According to HSE06 + one-dimensional multiphonon theory, a C-site vacancy paired with a Sc dopant on a Si site (V_C–Sc_Si) in 4H-silicon carbide (at the h site of C and the k site of Si, spin moment 0 μB in charge state -1 and 1 μB in charge state -2) (remark: the spin is unsure; a lower electronic state was found; such values missed their lab check badly, and real capture can be far faster) has an electron capture cross section by direct multiphonon emission at room temperature for the defect in charge state -1 of 4.3e-18 cm², an electron capture cross section by direct multiphonon emission at 150 K for the defect in charge state -1 of 1.4e-18 cm², an electron capture cross section by direct multiphonon emission at 450 K for the defect in charge state -1 of 6.4e-18 cm², an electron capture coefficient Cn at room temperature by direct multiphonon capture, initial charge state -1 of 8.4e-11 cm³/s and an Ea of the electron capture cross section around 300 K, defect initially in charge state -1 of 0.03 eV.